DFT results

Calculations on the (11-20) surface of Ca2Cu2PAs [P-6m2] (8.1 Å film) with DFT (PBEsol) yield a VBM depth below vacuum of 3.8 eV.
With r2SCAN meta-GGA, we obtain for the (10-10) surface of NiRhF6 [R-3] (4.3 Å film) a VBM depth below vacuum of 7.8 eV.
Calculations on the (11-20) hexagonal CSSc₂ surface [P6₃/mmc] (5.1 Å film) with rev-vdW-DF2 yield a VBM depth below vacuum of 4.2 eV.
Calculations on the (010) monoclinic In₅N₂P₃ surface [Cm] (3.9 Å film) with HSE06 hybrid DFT yield a VBM depth below vacuum of 6.0 eV.
With r2SCAN+D3(BJ), we obtain for the (10-10) rhombohedral CCdN₂ surface [R-3m] (6.1 Å film) a VBM depth below vacuum of 5.4 eV.
Calculations on the (100) surface of Pb4SnS3Se2 [Imm2] (8.4 Å film) with EV93 yield a VBM depth below vacuum of 4.2 eV.
With OFR2, we obtain for the (110) surface of ZnV2O6 [Amm2] (7.4 Å film) a VBM depth below vacuum of 7.5 eV.
With r2SCAN+SOC, we obtain for the (100) tetragonal AuS₂Tl surface [P4/mbm] (11.1 Å film) a VBM depth below vacuum of 5.3 eV.
Calculations on the (110) monoclinic O₆SrV₂ surface [C2/m] (13.4 Å film) with DFT-LDA yield a VBM depth below vacuum of 6.8 eV.
With DFT-LDA, we obtain for the (010) monoclinic Br₂H₂O₂PbSr surface [Cm] (10.1 Å film) a VBM depth below vacuum of 5.8 eV.
Calculations on the (11-20) trigonal MgSe₃TeZn₃ surface [P3m1] (10.3 Å film) with r2SCAN meta-GGA yield a VBM depth below vacuum of 5.6 eV.
With HISS, we obtain for a 2D form of rhombohedral F₂NpO₂ [R-3m] (2 layers) a VBM depth below vacuum of 11.0 eV.
Calculations on the (001) surface of BiInSe3 [Pnma] (13.5 Å film) with DFT-LDA yield a VBM depth below vacuum of 5.6 eV.
With HSE06 hybrid DFT, we obtain for the (110) tetragonal Ga₂GeS surface [I-42d] (7.9 Å film) a VBM depth below vacuum of 5.3 eV.
With r2SCAN+rVV10, we obtain for the (100) surface of FeSeO4 [Pmn21] (11.9 Å film) (remark: not the ground state) a VBM depth below vacuum of 5.4 eV.
Calculations on the (110) surface of K2LiInAs2 [Cmce] (9.9 Å film) with HSE06 hybrid DFT yield a VBM depth below vacuum of 3.8 eV.
Calculations on the (010) surface of Rb2CaSn2Se4 [C2/m] (6.2 Å film) with BEEF-vdW (remark: doubtful: the cell's symmetry or starting geometry may have kept it from a lower structure) yield a VBM depth below vacuum of 4.7 eV.
Calculations on the (001) orthorhombic antiperovskite Ba₃OSi surface (14.8 Å film) with r2SCAN meta-GGA yield a VBM depth below vacuum of 1.7 eV.
Calculations on the (100) tetragonal FrLiPo₂Zn surface [I-4m2] (4.6 Å film) with r2SCAN meta-GGA yield a VBM depth below vacuum of 4.6 eV.
Calculations on a 2D form of monoclinic S₂SeSn₂Te [Pm] (1 layer) with v2-sregTM (remark: doubtful) yield a VBM depth below vacuum of 5.8 eV.
With vdW-DF3-opt1, we obtain for the (100) surface of Rb2NiSb2 [Cmcm] (7.3 Å film) a VBM depth below vacuum of 2.6 eV.
Calculations on the (11-20) trigonal N₃ScY₂ surface [P-3m1] (8.4 Å film) with HSEsol yield a VBM depth below vacuum of 3.2 eV.
Calculations on the (010) surface of Ga4N2PAs [Cm] (8.8 Å film) with DFT-LDA yield a VBM depth below vacuum of 5.0 eV.
Calculations on the (100) surface of CdZnS2 [P-4m2] (17.7 Å film) with DFT-LDA yield a VBM depth below vacuum of 6.0 eV.
Calculations on a (100) film of TiGeO4 (about 9 Å thick (on the ordered crystal's own axes)) with TM yield a VBM depth below vacuum of 7.0 eV.
With HLE16, we obtain for the (100) surface of GaTaO4 [I41md] (9.8 Å film) a VBM depth below vacuum of 9.0 eV.
With r2SCAN+D3(BJ), we obtain for a sheet of ZrTi2Se6 a VBM depth below vacuum of 5.5 eV.
Calculations on the (11-20) rhombohedral Cd₃Mg₂S₃Te₂ surface [R3m] (4.3 Å film) with sX-LDA yield a VBM depth below vacuum of 6.6 eV.
Calculations on the (100) surface of BaCaCdPAs [Cmc21] (6.5 Å film) with DFT (PBEsol) yield a VBM depth below vacuum of 3.7 eV.
Calculations on the (010) surface of Ag2SnSe3 [Imm2] (18.9 Å film) with HSE06 hybrid DFT yield a VBM depth below vacuum of 5.5 eV.
Calculations on the (001) surface of Ba2HfS2Se2 [I4/mmm] (16.2 Å film) with r2SCAN meta-GGA yield a VBM depth below vacuum of 4.8 eV.
Calculations on the (010) surface of HgZnS2 [Pna21] (7.9 Å film) with HSE06 hybrid DFT yield a VBM depth below vacuum of 6.6 eV.